First-principles data

## Pt-Co compound PtCo8 [I4/mmm]
DFT-HSE06 results
density of states within about 0.2 eV of the Fermi level: 0.412 states/eV per atom
spin polarisation near the Fermi level: -53.34 %
largest spin moment on one atom: 2.068 μB

## silver calcium iodide Ag2CaI4 [C2/m]
DFT-HSE06 results
calculated band gap: 3.33 eV

## Mn-In compound MnIn12 [Im-3], at a pressure of 1 GPa
DFT-PBEsol results
magnetic moment: 0.24 μB/atom

## Fe-Ni-Pd compound Fe2NiPd [P4/nmm]
GAM results
magnetic moment: 1.69 μB/atom

## silver indium iodide AgIn4I5 [R-3m]
DFT-PBEsol results
volume: 36.2 Å³/atom

## C18H12N4 [P-1], +3% biaxial strain in the (001) plane
HSE06+D3 results
calculated smallest direct gap: 2.453 eV

## Ti-Co compound TiCo7 [P-6m2]
PET-OMat-S (machine-learned potential) results
volume: 11.2 Å³/atom

## Ag2HgSiSe3Te [Cm], (010) biaxial strain, ε = +0.75%
DFT-PBEsol results
volume: 26.5 Å³/atom

## C2H2N2Se [Pnma]
PET-OMat-S+D3(BJ) (machine-learned potential) results
remark: doubtful: it relaxed to a cell whose proportions differ from the given one's by over 8%
volume: 15.4 Å³/atom

## LiCoC4O4 [P-43m], at 4 GPa
DFT-PBEsol results
volume: 15.8 Å³/atom

## Co3NiAl2 [Cm], +1.6% biaxial strain in the (100) plane
DFT-r2SCAN results
longest distance from Ni to its first shell of neighbours: 2.711 Å
strain normal to the (100) plane: -2.705 %

## paramelaconite (Cu4O3)
PBEsol+DMFT results
largest lasting moment of a d shell in the paramagnet: 0.840 μB
largest instantaneous moment of a d shell: 0.944 μB

## C8H6N2S6 [P21/c], at a pressure of 0.5 GPa
DFT-r2SCAN results
calculated smallest direct gap: 0.887 eV

## gallium aluminum antimonide Ga2Al5Sb7 [R3m], (0001) biaxial strain, ε = +1%
DFT-r2SCAN results
hole mass (harmonic mean over directions): 0.158 m_e
energy relative to the unstrained cell: 2.207 meV/atom
mean in-plane stress, positive in tension: 1.204 GPa

## yttrium indium aluminum oxide YInAl2O6 [Cm]
DFT-PBEsol results
lowest optical phonon at the zone centre (negative if imaginary): 57.00 cm⁻¹
mean electronic relative permittivity: 4.064
long-wavelength refractive index (mean over directions): 2.016

## Ta-Ru-Co compound TaRuCo2 [I4/mmm], (001) biaxial strain, ε = +0.8%
DFT-r2SCAN results
strain normal to the (001) plane: -0.721 %